Computed values

| compound | space group | system | method | remark | superconducting T_c at 0.05 holes/atom (r2SCAN) [K] | r2SCAN superconducting transition temperature from anisotropic theory with 0.05 holes per atom [K] | r2SCAN λ_ep at a hole doping of 0.05 h⁺/atom | r2SCAN ω_ln for hole doping of 0.05 per atom [meV] |
|---|---|---|---|---|---|---|---|---|
| Na5CuSb2 | R-3m | carriers: holes, per-atom: 0.05 | DFT (r2SCAN) | - | 0.0 | 0.0 | 0.19 | 10.4 |
| BiRh2AsTe2 | P21 | carriers: holes, per-atom: 0.05 | DFT (r2SCAN) | - | 1.4 | 1.5 | 0.47 | 14.0 |
| Pb2HgSe3 | R3m | carriers: holes, per-atom: 0.05 | DFT (r2SCAN) | - | 0.5 | 0.6 | 0.46 | 6.5 |
| Ba3Sr2In2Se6 | R-3m | carriers: holes, per-atom: 0.05 | DFT (r2SCAN) | - | 4.7 | 4.6 | 1.04 | 5.4 |
| CoAsTe | P213 | carriers: holes, per-atom: 0.05 | DFT (r2SCAN) | - | 5.3 | 5.0 | 0.65 | 17.2 |
| AgBiSnSe3 | P3m1 | carriers: holes, per-atom: 0.05 | DFT (r2SCAN) | the doped crystal may be unstable | 4.2 | 4.6 | 0.76 | 8.8 |
| YAgSnSe3 | P3m1 | carriers: holes, per-atom: 0.05 | DFT (r2SCAN) | - | 0.0 | 0.0 | 0.26 | 9.0 |
| HgSn2Se3 | C2/c | carriers: holes, per-atom: 0.05 | DFT (r2SCAN) | - | 5.0 | 5.4 | 0.93 | 7.2 |
| chalcopyrite MgSiAs2 | I-42d | carriers: holes, per-atom: 0.05 | DFT (r2SCAN) | - | 2.9 | 3.1 | 0.54 | 18.1 |
| Ga2AlP3 | Pmma | carriers: holes, per-atom: 0.05 | DFT (r2SCAN) | - | 1.5 | 1.7 | 0.44 | 21.4 |
| Li2ZnSnTe4 | I-4 | carriers: holes, per-atom: 0.05 | DFT (r2SCAN) | - | 0.1 | 0.1 | 0.36 | 6.4 |
| K3CuSn4 | Pmmn | carriers: holes, per-atom: 0.05 | DFT (r2SCAN) | - | 4.7 | 4.8 | 1.00 | 5.8 |